compound	symmetry	method	result
uranium tantalum nitride U2Ta6N9	C2/m, monoclinic	r²SCAN	largest atomic moment 1.27 μB; magnetisation 0.18 T; size of the spin polarisation at Fermi level 88 %
lanthanum manganese nitride La3Mn2N5	Immm, orthorhombic	r²SCAN	largest atomic moment 2.89 μB; magnetisation 0.00 T; size of the spin polarisation at Fermi level 0.0 %; lead of parallel spins over the best other order -182 meV per magnetic atom